With HSEsol, we obtain for MgBeTe2 [I-42d] a V/N of 27 Å³/atom.